Computed values

| Formula | Symmetry | System | Theory | Shortest Se–X distance (X in the first shell) [Å] | Maximum distance from Se to its first-shell neighbors [Å] |
|---|---|---|---|---|---|
| Cs4Cu4Te3Se | Cm | - | r²SCAN | 2.270 | 2.270 |
| Cu2Al2SeS3 | C2 | - | HSE06 | 2.380 | 2.455 |
| Mg3Zn3S2Se4 | Cm | - | HSE06 | 2.453 | 2.592 |
| Au2Al2Se3Te | C2 | - | r²SCAN | 2.392 | 2.574 |
| ZnHgSe2 | Cm | - | r²SCAN | 2.441 | 2.675 |
| Ge2BiSbSe5 | Cm | - | r²SCAN | 2.494 | 3.465 |
| SrCaYAgSe4 | P2/m | - | r²SCAN | 2.858 | 3.086 |
| Cu2CdSiSeTe3 | Cm | - | HSE06 | 2.318 | 2.715 |
| ZrSSe | P21/m | - | HSE06+D3 | 2.677 | 2.691 |
| TeSe2 | C2/m | - | rev-vdW-DF2 | 2.411 | 2.411 |
| Y4AsP2Se | P2/m | - | r²SCAN | 2.926 | 2.936 |
| Zn4SeS2Te | Cm | - | HSE06 | 2.442 | 2.519 |
| AgGaSe2O8 | C2/m | - | r²SCAN | 1.610 | 1.670 |
| Cu2InGaSe2Te2 | C2 | - | r²SCAN | 2.423 | 2.645 |
| Mg2Al2Te4Se | P-3m1 | uniaxial strain ∥ [1-100]: +0.5% | HSE06+D3 | 2.828 | 2.843 |
| Y6C3Se2S | C2/m | - | r²SCAN | 2.898 | 2.905 |